Calculated properties

The 119Sn Mössbauer parameters of Sn3La5N (space group C2/m) was studied in DFT-r2SCAN, where its mean isomer shift against CaSnO3 or SnO2 equals 1.93 mm/s.

C14H18Br2N2O2 (space group P2_1/c) was studied in r2SCAN+rVV10, where its nearest neighbours (H–N) equals 1.02 Å, its nearest neighbours (C–H) equals 1.08 Å, its nearest neighbours (C–O) equals 1.23 Å, its nearest neighbours (C–C) equals 1.39 Å and its nearest neighbours (C–Br) equals 2.03 Å.

Ca3YMn3O15B4 (space group Pm) was studied in r2SCAN+U, where its other spins edge below the valence band top equals 1.45 eV and its other spins edge above the conduction band bottom equals 1.33 eV.

In2Rh3Mg (space group P-3m1) was studied in DFT-r2SCAN, where its nearest neighbours (Rh–In) equals 2.71 Å and its nearest neighbours (Mg–Rh) equals 2.74 Å.

Within DFT-r2SCAN, CuRhLa3 (space group P2_1/c) is found to have an electrons per atom (filled shells, La 5d) of 2.2, a band centre from the Fermi level (filled shells, La 5d) of -1.69 eV, an electrons per atom (filled shells, La 4f) of 0.2, a band centre from the Fermi level (filled shells, La 4f) of -1.76 eV, an electrons per atom (filled shells, Rh 4d) of 8.3 and a band centre from the Fermi level (filled shells, Rh 4d) of -2.66 eV.

Within r2SCAN+rVV10, LaZnBi2 (space group P4/nmm) is found to have a plasma frequency of 4.56 eV, a rms Fermi velocity of 7.80 ×10⁵ m/s, a resistivity times mean free path of 20.4 ×10⁻¹⁶ Ω m², a lowest plasma frequency of 1.42 eV, a highest plasma frequency of 5.49 eV and a resistivity times mean free path along best axis of 14.2 ×10⁻¹⁶ Ω m².

CrLiNa2F6 (space group P2_1/c) was studied in r2SCAN+U, where its volume equals 10.9 Å³ per atom.

monoclinic CoBa2Si2O7 was studied in r2SCAN+U, where its elastic constant (C11) equals 156 GPa, its elastic constant (C12) equals 54.2 GPa, its elastic constant (C13) equals 64.5 GPa, its elastic constant (C22) equals 128 GPa, its elastic constant (C23) equals 51.1 GPa and its elastic constant (C33) equals 138 GPa.

CsBi (space group P21/c) was studied in r2SCAN shifted to the HSE06 gap with spin–orbit coupling, where its refractive index at 589 nm (along b) equals 1.77, its refractive index at 589 nm (at 48° from c) equals 2.63 and its refractive index at 589 nm (at 24° from a) equals 2.67.

Within DFT-r2SCAN, KAg2PSeS3 (space group Cm) is found to have an elastic constant (C44) of 10.2 GPa, an elastic constant (C55) of 17.1 GPa, an elastic constant (C66) of 12.4 GPa, an elastic constant (C15) of 0.1 GPa, an elastic constant (C25) of 1.3 GPa and an elastic constant (C35) of 0.4 GPa.

Within r2SCAN+U shifted to the HSE06 gap, NaMgUBr6 (space group P-31c) is found to have a refractive index at long wavelengths of 1.83, an electronic permittivity of 3.34, a refractive index at 589 nm of 1.88, a birefringence at long wavelengths of 0.036, a birefringence at 589 nm of 0.043 and a Abbe number of 17.

Pd2Pt6Cu (space group P-6m2) was studied in DFT-r2SCAN, where its colour CIELAB (L*) equals 87, its colour CIELAB (a*) equals 2, its colour CIELAB (b*) equals 2 and its colour CIELAB (C*) equals 3.

In3Zr4Hf4 (space group Immm) was studied in DFT-r2SCAN, where its calculated band gap equals 0.00 eV.

Ag4Ca3Ba2 (space group P2_1/c) was studied in DFT-r2SCAN, where its states at the Fermi level equals 0.57 per eV per atom.

InCuPd4 (space group C2/m) was studied in DFT-r2SCAN, where its colour CIELAB (L*) equals 81, its colour CIELAB (a*) equals 0.00, its colour CIELAB (b*) equals 6 and its colour CIELAB (C*) equals 6.

Within r2SCAN+rVV10, U2Tl2LiS6 (space group C2/m) is found to have a largest spin moment within a sphere of 1.56 μB.

RbPuS2O8 (space group P2/c) was studied in r2SCAN shifted to the HSE06 gap, where its onset of direct absorption at 1 per μm equals 3.69 eV, its calculated onset above band gap equals 0.02 eV, its onset of direct absorption at 10 per μm equals 6.70 eV, its direct absorption at 589 nm equals 0.00 per μm and its efficiency of an ideal solar cell 0.5 μm thick by direct absorption equals 0.2 %.

Within r2SCAN+U, NiRhAsO6 (space group P-31c) is found to have a spin polarisation at Fermi level of 100 %.

Ti6ScBi7O24 (space group P1) was studied in DFT-r2SCAN, where its mean electron mass equals 1.30 electron masses.

Within DFT-r2SCAN, SnPtNb2 (space group P4/mmm) is found to have an energy of formation of -0.41 eV per atom.

C7H4CdN4O3 (space group P21/c) was studied in r2SCAN+rVV10, where its shear modulus equals 8.4 GPa, its Young's modulus equals 22.8 GPa, its Poisson ratio equals 0.37, its density equals 2.57 g/cm³, its hydrostatic bulk modulus equals 24.0 GPa and its universal anisotropy index equals 3.3.

BaSi2TeO8 (space group C2/m) was studied in DFT-r2SCAN, where its bulk modulus equals 70 GPa.

Within DFT-r2SCAN, Sn3NiCa2 (space group Fmmm) is found to have a states at Fermi level with spin-orbit coupling of 0.45 per eV per atom.

Within DFT-r2SCAN, FeLa2Si3 (space group Fmmm) is found to have a bulk modulus of 89 GPa.